First-principles data

compound, system, functional, remark, result
reaction SiF* + H* → HF* + Si* on Co/Si-terminated CoSi2(110), -, RPBE//rev-vdW-DF2, not checked against measurements, ΔrE for separately adsorbed species 1.68 eV
the reaction CH3N(C)CHCH(O)N(CH3)CH3* → CH3N(C)CHCH(O)N(CH2)CH3* + H* on Co(0001), -, r2SCAN+rVV10//rev-vdW-DF2, not checked against measurements, ΔrE for separately adsorbed species 0.07 eV
scission of surface-bound CHCHCCHC into surface-bound CHCHCCH and a carbon adatom on the Al termination of NiAl(100), -, optB88-vdW//rev-vdW-DF2, not checked against measurements, ΔrE for separately adsorbed species -0.51 eV
the reaction NH3* → NH2* + H* on Ru(10-15) precovered with 1.2 dmbd per nm², "1.69 nm² cell, dmbd: 2,3-dimethylbutadiene", rev-vdW-DF2, not checked against measurements, ΔrE for separately adsorbed species -0.73 eV
"Si0.5Ge0.5(001)-(2×1) at the Si in-plane lattice parameter (ε = −2.0%), otherwise clean", "reaction Ge2H5* → GeH2* + GeH3* (decomposition of an adsorbed fragment; the group's GeH3 moves to a surface Si atom that is three or more bonds from its site, and its Ge atom bonds to a surface Ge atom that is two bonds from its site) at the two atoms of one dimer (Si-Ge2H5 and Si-H), 2.36 nm² cell", rev-vdW-DF2//r2SCAN+rVV10, "not checked against measurements; a bare dimer is flat rather than buckled in some state; a state with two lone dangling bonds may have a lower, spin-polarized form; its electronic state is in doubt; one random arrangement of the alloy; other bonds change too; the surface rearranged as it relaxed", energy of the products relative to the reactants 0.39 eV
reaction ZrCpCl2* + Al(CH3)2Cl2* → Zr(CH3)CpCl2* + Al(CH3)Cl2* on Al-terminated D023-ZrAl3(110), -, RPBE//rev-vdW-DF2, this method puts whole depositions too far uphill, ΔrE for separately adsorbed species 0.46 eV
α-cristobalite SiO2(101) surface with 4.9 single silanol groups/nm², "reaction Zr-O-H* + InMe3 → Zr-O-InMe2* + CH4 (next cycle's ligand exchange; following O-H* + ZrCl4 → O-ZrCl3* + HCl and then O-ZrCl3* + H2O → O-ZrCl2(OH)* + HCl and then O-ZrCl2(OH)* + H2O → O-ZrCl(OH)2* + HCl and then O-ZrCl(OH)2* + H2O → O-Zr(OH)3* + HCl; the grafted Zr is bonded to one O and one OH of the surface), 1.63 nm² cell", HSE06-D3(BJ)//r2SCAN+rVV10, not checked against measurements; other bonds change too, "reaction energy from separated reactants to separated products -1.71 eV; reaction energy ΔE from non-interacting reactants to adsorbed products, desorption not included -1.84 eV; energy of desorption of the volatile reaction product 0.12 eV"
Nb2O5 glass, "reaction Nb-O + NH3 → Nb-NH2 + H-O of one molecule with one Nb-O bond, lowest found in a search over such bonds", r2SCAN+rVV10, this method missed its lab check on reaction energies; a learned potential made the glass; the search is unsure in glasses with a metal, ΔEr with respect to the isolated gas molecule and the empty glass host (exothermic if < 0) -1.24 eV
elementary step cyclo[CH2CH2CHCHCH2CHCHCH]* → cyclo[CCH2CH2CHCHCHCH2CH]* + H* on the Ir(100) surface, -, rev-vdW-DF2, not checked against measurements, ΔrE for separately adsorbed species -0.13 eV
"Ge(111), with one H on each top Ge atom", "etch step (*Ge)SiF3 → *GeF + SiF2(g) (SiF2 leaving), 1.25 nm² cell", RPBE//r2SCAN+rVV10, not checked against measurements, "ΔE to the adsorbed products, before desorption 2.36 eV"
clean (10-10) facet of wurtzite-phase ZnO, "reaction TiCl3* → TiCl2* + Cl* (further dissociation; following TiCl4 → TiCl3* + Cl*; the grafted Ti is bonded to two O of the surface), 1.34 nm² cell", RPBE//r2SCAN+rVV10, not checked against measurements, energy of the products relative to the reactants -0.58 eV; reaction energy into the product at the optimal site identified -0.99 eV
reaction Hf(HN(CH3)2)(N(CH3)2)2(NH2)(Cp)* → Hf(N(CH3)2)2(NH2)(Cp)* + HN(CH3)2* on Hf/N-terminated HfN(100), -, r2SCAN+rVV10//rev-vdW-DF2, this method puts whole depositions too far uphill, ΔrE for separately adsorbed species -1.01 eV
clean InP(110) surface, "etch step (*P)2(*PH)InBr → the surface without it + InBr(g) (InBr leaving; once the site has reacted with 1 HBr), 1.47 nm² cell", rev-vdW-DF2//r2SCAN+rVV10, not checked against measurements, energy of reaction with the products at infinite separation 2.24 eV
reaction Mo((CH3)3CN)2* → Mo((CH3)3CN)* + (CH3)3CN* on Mo/Si-terminated tetragonal MoSi2(110), -, rev-vdW-DF2, this method puts whole depositions too far uphill, ΔrE for separately adsorbed species 0.47 eV
the reaction TiCpCl3* → TiCl3* + (Cp)* on Si/Ti-terminated C54-TiSi2(131) (axes a < b < c), -, RPBE//rev-vdW-DF2, this method puts whole depositions too far uphill, ΔrE for separately adsorbed species -1.74 eV
step in which adsorbed CH2CHCH and adsorbed O react to give adsorbed CH2CCH and adsorbed OH on Rh(100), -, RPBE//rev-vdW-DF2, not checked against measurements, ΔrE for separately adsorbed species -0.49 eV
the reaction HCOOH* → HCOO* + H* on Mo(110) precovered with 2.3 (EtCp) per nm², 1.75 nm² cell, r2SCAN+rVV10//rev-vdW-DF2, not checked against measurements, ΔrE for separately adsorbed species -1.51 eV
otherwise clean GaAs(110), "reaction CH3* + H* → CH4(g) (recombinative desorption) at two bonded surface atoms (Ga-CH3 and Sb-H), 1.35 nm² cell", ωB97M-V//r2SCAN+rVV10, not checked against measurements, "E_rxn to fully separated products -0.37 eV; ΔE_rxn (adsorbed products, before desorption) -0.58 eV; desorption energy of the volatile product 0.21 eV"
dissociation step *SiF2(CH3)2 → *SiF2CH3 + *CH3 on the (111) facet of Pt, -, r2SCAN+rVV10//rev-vdW-DF2, not checked against measurements, ΔrE for separately adsorbed species -1.12 eV
"surface reaction SiI3CH3_ads → SiI2CH3_ads + I_ads on Ti5Si3(0001), Si/Ti termination", -, optB88-vdW//rev-vdW-DF2, not checked against measurements; the program warned about an electronic state, ΔrE for separately adsorbed species -3.27 eV
"Si(111), with one F on each top Si atom", "etch step (*Si)3SiF + Br(g) → (*Si)2SiBrF + *Si• (Br• breaking the Si-Si back bond), 1.15 nm² cell", HSE06-D3(BJ)//r2SCAN+rVV10 with a ωB97M-V cluster correction, not checked against measurements; its electronic state is in doubt; without the halogen atom's spin-orbit coupling, E(product) − E(separated reactants) -0.85 eV
"fluorinated alpha-Al2O3(0001), 15.3 F/nm²", "ligand transfer F* + SiCl4 → Cl* + SiFCl3, which hands Cl to a top Al atom (originally bonded to 3 O and 3 F; already with 2 Cl in place of as many F), 1.37 nm² cell", r2SCAN+rVV10, not checked against measurements; a state may be metastable, "ΔE_rxn (separated reactants → separated products, lowest-energy surface configuration found) 0.89 eV"
the reaction SiICH3* → SiCH3* + I* on Si-terminated ZrSi2(021) (axes c < a < b), -, rev-vdW-DF2, not checked against measurements, ΔrE for separately adsorbed species -0.92 eV
"surface reaction CH3CHNCH3* → CH3CNCH3* + H* over η2-CuAl(001) (Al/Cu termination, b < c < a setting)", -, optB88-vdW//rev-vdW-DF2, not checked against measurements, ΔrE for separately adsorbed species 0.11 eV